DFT results

Compound  Space group  Functional  Result
Hf<sub>2</sub>RuRh  Fm-3m, #225  r2SCAN  ε<sub>2</sub>^inter(3 eV) 11; ε<sub>2</sub>^inter(5 eV) 14
TiNbPd<sub>2</sub>  P4/mmm, #123  r2SCAN  plasma energy ħω_p 5.17 eV; rms band velocity at the Fermi level 4.40 ×10⁵ m/s; electrical resistivity times electron MFP 8.74 ×10⁻¹⁶ Ω m²; lowest plasma frequency ω<sub>p</sub> 4.19 eV; maximum plasma energy ħω_p 5.60 eV; resistivity–mean free path product along the best axis 7.51 ×10⁻¹⁶ Ω m²
BiMgF<sub>6</sub>  P-31c, #163  r2SCAN  Bi 6s orbital occupancy per atom 1.5; Bi 6s-band center vs. VBM (occupied states) -7.86 eV; Bi 6p orbital occupancy per atom 0.9; Bi 6p-band center vs. VBM (occupied states) -4.93 eV; F 2p orbital occupancy per atom 5.6; F 2p-band center vs. VBM (occupied states) -3.25 eV
BaPdGa<sub>3</sub>  Cmcm, #63  r2SCAN  wavelength of the reflectance dip 440 nm; R at the reflectance dip 40 %
Mg5Nb3N8  R-3m  r2SCAN  colour parameter L* 59; CIE a* -2; color parameter b* -5; CIELAB chroma C* 5
RbY(TeO<sub>3</sub>)<sub>2</sub>  Pnma, #62  r2SCAN  formation enthalpy -2.04 eV/atom
Au<sub>2</sub>SbTe  R3m, #160  r2SCAN  cell volume per atom 23.9 Å^3/atom
YCuAl  Pnma, #62  r2SCAN  unscreened Drude plasma energy 3.39 eV; minimum unscreened ħω_p over polarizations 2.81 eV; energy of the lowest-lying plasmon 13.72 eV; −Re(ε)/Im(ε) at a wavelength of 633 nm 0.49; α<sub>s</sub> (opaque sample) 41 %; luminous transmittance T<sub>lum</sub> for a 10 nm thin film 35 %
SrEu(CN<sub>2</sub>)I<sub>2</sub>  Cm, #8  HSE06  calculated smallest direct band-gap energy E<sub>g</sub>,dir 3.20 eV; calculated band gap with SOC 2.93 eV
Fe<sub>7</sub>Ge<sub>3</sub>  C2/m, #12  r2SCAN  elastic stiffness constant C<sub>46</sub> -3.6 GPa
LaPt<sub>3</sub>Ga<sub>2</sub>  P6/mmm, #191  r2SCAN  K<sub>0</sub> 160 GPa
HoZnPO  R-3m, #166  r2SCAN  O-site V<sub>zz</sub> -1.93 ×10²¹ V/m²; asymmetry parameter of the electric field gradient at O 0.00; magnitude of the O quadrupole coupling constant 1.20 MHz; max. NQR freq. (O) 0.359 MHz